Cd1 O1 (P63mc, no. 186), neutral cadmium self-interstitial, 32-site supercell, μ_O at the O-rich limit by LDA (remark: doubtful: it includes the strain energy of another functional's geometry) -> E_f 3.7 eV
Mg3Ir2RhIn3 (P-62m), (10-10) surface, 19.9 Å film by HISS (remark: doubtful: it includes the strain energy of another functional's geometry) -> surface energy 1.4 J/m2
Al5 As3 P2 (C2, no. 5), (100)-oriented surface, 17.7 Å thick layer by r²SCAN -> ionization potential 5.1 eV
Ag2 Au1 In1 (I4/mmm, no. 139) by PBEsol -> N(E) within ~0.4 eV of E_F 0.289 states/eV per atom
Bi2 S9 Si3 (P63/m, no. 176) by r²SCAN -> cell volume per atom 27 Å3/atom
Be1 Cs2 O2 (C2/m, no. 12), (010)-oriented surface, 5.9 Å thick layer by SG4 -> conduction band minimum below the vacuum level 0.9 eV
Y2FeIr4P3 (C222), Au substituting for Ir (site 2 of 3), 1 in 12 by MS0 (remark: doubtful: it includes the strain energy of another functional's geometry) -> ΔE_sub 1.8 eV
Ba1 Ca1 Li2 P2 (P-3m1, no. 164), neutral phosphorus vacancy, cell size N_atoms = 54 by PBEsol (remark: doubtful) -> M_tot per cell 0.180 Bohr magnetons, largest single-site spin moment (m_max) 0.007 Bohr magnetons
Ge1 Sn1 Te3 (P-31m, no. 162), freestanding sheet, 2-layer by LDA -> N(E) within ~0.2 eV of E_F 0.357 states/eV per atom
Ca1 Cl1 Fe1 O2 (C2/m, no. 12) by PBEsol (remark: not the ground state; doubtful: the moment doesn't fit the electron count, so bands are partly filled on this k-mesh) -> N(E) within ~0.4 eV of E_F 0.417 states/eV per atom, spin polarisation near the Fermi level -45.42 %, largest single-site spin moment (m_max) 3.041 Bohr magnetons
Au2 Ni1 Sc3 (P4/mmm, no. 123), substitutional copper on the gold site, 1-in-8 replacement by BEEF-vdW (remark: doubtful: it includes the strain energy of another functional's geometry) -> ΔE_sub 0.9 eV
Cu8 Sb1, slab model of the (110) surface, thickness ≈ 11 Å, Mn substituted for the outermost Cu by PBEsol -> vacuum work function 4.3 eV
half-Heusler YbPdBi, neutral ytterbium self-interstitial, supercell size: 24 atoms, reference: pure elements by MS-PBEl (remark: doubtful: it includes the strain energy of another functional's geometry) -> E_f -1.4 eV
rock-salt PbSe (Fm-3m) by HSE06 -> calculated largest energy gap near the Fermi level 0.750 eV, calculated HOMO-LUMO gap 0.750 eV; vs measured: band gap = 0.28 eV (direct)
B1 Fe6 Si2 (P-62m, no. 189) by r²SCAN -> total magnetic moment per atom 1.5 μB per atom
post-perovskite MgGeO3 (Cmcm), Fe substituting for Ge, 25% Fe by LDA -> M_tot per cell 2 Bohr magnetons, largest single-site spin moment (m_max) 1.572 Bohr magnetons